Simulation summary

formula, symmetry, case, functional, remark, result
Si, Fd-3m, "Ti on Si's site at the 90° Shockley partial, Burgers vector 1/6⟨112⟩, line along ⟨110⟩, glide plane (111), core structure: glide set, with the double-period reconstruction, one defect per 15.4 Å of line", DFT-r2SCAN, this method missed its lab check, binding energy to the dislocation (positive = attractive) at a Fermi level 0.07 eV above the VBM 1.02 eV; binding energy to the dislocation (positive = attractive) at a Fermi level 0.59 eV above the VBM 1.03 eV
W, Im-3m, "Sb on W's site at the 1/2⟨111⟩ screw dislocation, Burgers vector 1/2⟨111⟩, line along ⟨111⟩, one defect per 8.2 Å of line", RPBE on PBEsol geometries, the same calculation in r2SCAN missed its lab check, binding energy to the dislocation (positive = attractive) 0.97 eV
gallium arsenide (GaAs), No. 216, "interstitial Cu at the As core of the 90° Shockley partial, Burgers vector 1/6⟨112⟩, line along ⟨110⟩, glide plane (111), core structure: glide set, with the double-period reconstruction, one defect per 16.0 Å of line", HSE06 on r2SCAN geometries, "the same calculation in r2SCAN missed its lab check in Si; includes the potential of a charged line, which depends on the cell", binding energy to the dislocation (positive = attractive) at a Fermi level 0.25 eV above the VBM 0.08 eV; binding energy to the dislocation (positive = attractive) at a Fermi level 1.11 eV above the VBM 2.38 eV
molybdenum (Mo), No. 229, "Ti on Mo's site at the 1/2⟨111⟩ screw dislocation, 1/2⟨111⟩ dislocation, line along ⟨111⟩, one defect every 8.1 Å along the dislocation", RPBE on PBEsol geometries, "the same calculation in r2SCAN missed its lab check in other metals; only the best place tried, as it's hardly bound or is repelled", binding energy to the dislocation (positive = attractive) 0.03 eV
gallium nitride (GaN), No. 186, "H on N's site at the threading screw (c-type) dislocation, [0001] Burgers vector, [0001] line, energetically preferred core among those found, defect–defect distance along the line 10.4 Å", HSE06 on r2SCAN geometries, the same calculation in r2SCAN missed its lab check in Si, binding energy to the dislocation (positive = attractive) at a Fermi level 1.36 eV above the VBM 4.32 eV; binding energy to the dislocation (positive = attractive) at a Fermi level 3.07 eV above the VBM 5.73 eV
germanium (Ge), No. 227, "C on Ge's site at the 90° Shockley partial, Burgers vector 1/6⟨112⟩, line along ⟨110⟩, glide plane (111), core structure: glide set, with the double-period reconstruction, one defect per 16.1 Å of line", dielectric-dependent r2SCAN hybrid on r2SCAN geometries, the same calculation in r2SCAN missed its lab check in Si; an electronic state is unsure, binding energy to the dislocation in charge state 0 (positive = attractive) 0.81 eV
silicon carbide (SiC), No. 186, "Ti on Si's site at the Si core of the basal 90° Shockley partial, 4H polytype, Burgers vector 1/3⟨1-100⟩, line along ⟨11-20⟩, glide plane (0001), core structure: glide set, with the single-period reconstruction, one defect per 12.3 Å of line", HSE06 on r2SCAN geometries, the same calculation in r2SCAN missed its lab check in Si, binding energy to the dislocation in charge state 0 (positive = attractive) 0.71 eV
Al, Fm-3m, "Ta on Al's site at the 1/2⟨110⟩ 60° dislocation, Burgers vector 1/2⟨110⟩, line along ⟨110⟩, glide plane (111), one defect per 8.5 Å of line", DFT-PBEsol, "the same calculation in r2SCAN missed its lab check; only the best place tried, as it's hardly bound or is repelled", binding energy to the dislocation (positive = attractive) -0.01 eV